First-principles data

- H-terminated Ge(001)-(2×1) except at the reaction site, reaction Si3H8(g) → Si3H7* + H* (dissociative adsorption) at the two atoms of one dimer (bare Ge and bare Ge), 2.56 nm² surface cell: rev-vdW-DF2//r²SCAN+rVV10 (remark: r2SCAN+rVV10 missed its lab check on barriers) activation barrier (from the adsorbed state) 0.55 eV, transition-state energy (relative to the separated reactants) -0.01 eV, reverse barrier 1.56 eV, overall barrier (largest rise from any state to a later one) 0.55 eV
- a-HfO2/1L-MoS2 heterostructure, O atom (bonded to 3 Hf at 2.02 to 2.07 Å; 5.0 Å from the defect's centre; 4.8 Å into the amorphous HfO2 from the other interface) at an O vacancy (charge 0; 4.2 Å into the amorphous HfO2 from the interface) in a stack: r²SCAN ΔSCF on HSE06+D3(BJ) geometries (remark: atoms' shifts narrowly missed their lab check; one small model of the interface) core-level O 1s binding-energy shift (relative to the same atom without the defect) 0.01 eV
- a-Al2O3 on a-SiO2, O vacancy with added 2 H (charge +4; 2.0 Å into the amorphous Al2O3 from the interface; nearest its centre are O at 1.2 Å, H at 1.7 Å and Al at 1.8 Å) in a stack: PBEsol on HSE06 geometries (remark: atoms' shifts narrowly missed their lab check; one small model of the interface; includes a wider rearrangement of the stack; an unsure alignment; atoms move off their sites; the passivant doesn't stay bonded at the defect) initial-state O 1s binding-energy shift caused by the defect (one atom 4.4 Å from the defect's centre) 1.94 eV
- ZnInGaO4 in R3m, strontium substitutional on indium (SrIn), ordered host, defect in charge state -1: r²SCAN + T-matrix (remark: not checked against measurements; the defect's scattering is probably a little low; a charged defect's resonance can depend on the cell's size; the real, disordered material conducts heat much less well) lowest resonant phonon-scattering frequency (sharp or broad, from the scattering phase shifts) 2.0 THz
- gaseous GeMe3(SiH3), name: trimethyl(silyl)germane: G0W0@ωB97X-D3(BJ)//ωB97X-D3(BJ) binding energy of occupied level 7 (counted from the highest, with levels of like energy grouped) 18.0 eV
- TaN in P-6m2, tin substitutional on nitrogen (SnN), Δμi ≤ 0 and vacancy E_f ≥ 0 as the only bounds on the rich limits, no limits from other compounds: PBEsol on r²SCAN geometries (remark: not checked against measurements; may not be converged with the cell's size) solution energy (Ta-rich, Sn from bulk Sn) 9.52 eV, solution energy (N-rich, Sn from bulk Sn) 12.19 eV
- TaSi2 in P6222, La migration by the vacancy mechanism, on Si's site, paired with a vacancy of Si: RPBE on r²SCAN geometries (remark: not checked against measurements) solute-vacancy binding energy (positive if they attract) 2.81 eV
- H interstitial in an amorphous In-La mixed oxide (In:La = 5:1 by moles of metal), EF at the CBM, referenced to ½H2: DD-PBE0 (remark: a learned potential made the glass; not checked against measurements; some of its traps are shallow in r2SCAN, and may ionise in a larger cell) standard deviation over sites of the formation energy (charge -1) 0.40 eV
- GaP, cadmium–sulfur defect pair (CdGa–SP), charge-state-specific ground-state geometry: HSE (remark: not checked against measurements) change in formation energy at a hydrostatic volume change of -1.5% (charge 0) 77 meV, change in formation energy at a hydrostatic volume change of +1.5% (charge 0) -76 meV, change in formation energy at -2% biaxial strain in the (001) plane in the most favourable orientation (charge 0) 107 meV, change in formation energy at +2% biaxial strain in the (001) plane in the most favourable orientation (charge 0) -126 meV, change in formation energy at -1% strain under uniaxial stress along [110] in the most favourable orientation (charge 0) 24 meV, change in formation energy at +1% strain under uniaxial stress along [110] in the most favourable orientation (charge 0) -33 meV
- ferroelectric o-phase (Pca21) HfO2 (111) layer between two grounded Ru (0001) contacts, 6 cation planes thick, hcp Ru strained to fit the film, abrupt single-domain model, polarization counted from cubic fluorite, with 1 O added for each outermost cation at its top interface, polarized toward the top interface: LDA on r²SCAN+rVV10 geometries (remark: not checked against measurements; includes any change in the interface's reconstruction) energy change from the stoichiometric interface (relative to O2 at 0 K, uncorrected) -2.96 eV per O added
- otherwise H-covered Si(001)-2×1, with its top layer of Ge, reaction Ga(C2H5)2* → GaH(C2H5)* + C2H4(g) (β-hydride elimination; the group's β H atom goes to the Ga atom that bore the alkyl) at the two atoms of one dimer (Ge-Ga(C2H5)2 and Ge-H), 2.36 nm² cell: r²SCAN+rVV10 zero-point correction to the activation barrier -0.12 eV, zero-point correction to the reaction energy (to the separated products) -0.19 eV
- GaN, cadmium–silicon defect pair (CdGa–SiGa), charge 0, C1 symmetry, local vibrational mode: the 5th highest of 10 found about its light atoms, mostly of atoms other than the defect's Si, in a phonon gap: r²SCAN (remark: the defect has a further local mode, which wasn't calculated) share of the mode's kinetic energy (on a nearby N, the highest in share of 3 such) 0.21, share of the mode's kinetic energy (on an N 1.79 Å from the defect's Si) 0.16, share of the mode's kinetic energy (on a nearby N, the 2nd highest in share of 3 such) 0.12, share of the mode's kinetic energy (on an N 1.78 Å from the defect's Si, the higher in share of 2 such) 0.10, share of the mode's kinetic energy (on an N 1.73 Å from the defect's Si) 0.05, share of the mode's kinetic energy (on a nearby N, the 3rd highest in share of 3 such) 0.03